Simulation summary

MACE-MPA-0 (machine-learned potential) predicts that BaSr2Pd in Cmcm has a lowest optical phonon frequency at Γ (imaginary shown as negative) of 31.62 cm^-1. PBEsol predicts that ordered CdS0.75Te0.25 in Cm has a lowest optical phonon frequency at Γ (imaginary shown as negative) of 29.29 cm^-1. PBEsol predicts that Y2Sc4Sn3O2 in I4/mmm has a lowest optical phonon frequency at Γ (imaginary shown as negative) of 60.30 cm^-1. PBEsol predicts that Nb2CrRu in P4/mmm has a lowest optical phonon frequency at Γ (imaginary shown as negative) of 128.1 cm^-1. MACE-MPA-0 (machine-learned potential) gives PdAuSb2 in P-3m1 a lowest optical phonon frequency at Γ (imaginary shown as negative) of 46.11 cm^-1. SevenNet-0 (machine-learned potential) gives ordered Mg1.5Zn0.5Au in P4/mmm a lowest optical phonon frequency at Γ (imaginary shown as negative) of 47.23 cm^-1. PET-MAD-S 1.6 (machine-learned potential) predicts that TaMo2N3 in P-31m has a lowest optical phonon frequency at Γ (imaginary shown as negative) of 113.0 cm^-1. PBEsol gives NiSbTe in P213 a lowest optical phonon frequency at Γ (imaginary shown as negative) of 72.23 cm^-1. MACE-MPA-0 (machine-learned potential) gives Ti2TaNbN4 in I4/mmm a lowest optical phonon frequency at Γ (imaginary shown as negative) of 33.17 cm^-1. SevenNet-0 (machine-learned potential) predicts that MgLa2NbO6 in R-3 has a lowest optical phonon frequency at Γ (imaginary shown as negative) of -25.67 cm^-1. PBEsol gives Cr4Ga in I4/m a lowest optical phonon frequency at Γ (imaginary shown as negative) of 211.6 cm^-1. PET-MAD-S 1.6 (machine-learned potential) gives HfMoSi4 in P4/mmm a lowest optical phonon frequency at Γ (imaginary shown as negative) of 136.7 cm^-1. MACE-MPA-0 (machine-learned potential) predicts that Sc6PtSe2 in P-62m has a lowest optical phonon frequency at Γ (imaginary shown as negative) of 51.53 cm^-1. MACE-MPA-0 (machine-learned potential) gives TlSbO4 in Cmmm a lowest optical phonon frequency at Γ (imaginary shown as negative) of 73.29 cm^-1. PBEsol gives IrCu3Al6 in P3m1 a lowest optical phonon frequency at Γ (imaginary shown as negative) of 80.01 cm^-1. PBEsol predicts that Cu2SnS2Se in Cmc21 has a lowest optical phonon frequency at Γ (imaginary shown as negative) of 42.55 cm^-1. PBEsol predicts that InSnSb in R3m has a lowest optical phonon frequency at Γ (imaginary shown as negative) of 45.95 cm^-1. PET-OMat-S (machine-learned potential) predicts that BeZn4S3Te2 in R3m has a lowest optical phonon frequency at Γ (imaginary shown as negative) of 32.46 cm^-1. PBEsol gives CaPt3Si in I4mm a lowest optical phonon frequency at Γ (imaginary shown as negative) of 99.92 cm^-1. PBEsol predicts that CsTiSeS2 in P-1 has a lowest optical phonon frequency at Γ (imaginary shown as negative) of 38.46 cm^-1. PBEsol predicts that Nb2RhCo2 in P4/mbm has a lowest optical phonon frequency at Γ (imaginary shown as negative) of 108.0 cm^-1. PBEsol gives IrCuZnGa in I-4m2 a lowest optical phonon frequency at Γ (imaginary shown as negative) of 90.95 cm^-1. PET-OMat-S (machine-learned potential) predicts that Ta2W4Mo in Cm has a lowest optical phonon frequency at Γ (imaginary shown as negative) of 87.94 cm^-1. PBEsol gives Y3Sb2Te in P-3m1 a lowest optical phonon frequency at Γ (imaginary shown as negative) of 82.82 cm^-1. PBEsol predicts that Pt5AgZn6 in Cmmm has a lowest optical phonon frequency at Γ (imaginary shown as negative) of 67.05 cm^-1. Stillinger-Weber (force field) gives CdZn3Se2Te2 in P3m1 a lowest optical phonon frequency at Γ (imaginary shown as negative) of 44.38 cm^-1. PBEsol predicts that CaNi4Sn6 in I-42m has a lowest optical phonon frequency at Γ (imaginary shown as negative) of 46.98 cm^-1. PET-OMat-S (machine-learned potential) predicts that Mn2Pt6Ni in Fmmm (remark: not the ground state) has a lowest optical phonon frequency at Γ (imaginary shown as negative) of 87.71 cm^-1. PBEsol gives Ca2AsH in P4/nmm a lowest optical phonon frequency at Γ (imaginary shown as negative) of 91.49 cm^-1. SevenNet-l3i5 (machine-learned potential) gives MnFeGe in Pmmn a lowest optical phonon frequency at Γ (imaginary shown as negative) of 22.69 cm^-1. PBEsol predicts that ScInO in R-3m has a lowest optical phonon frequency at Γ (imaginary shown as negative) of 40.67 cm^-1. rVV10 gives Hf3S5Te in P31m a lowest optical phonon frequency at Γ (imaginary shown as negative) of 52.59 cm^-1.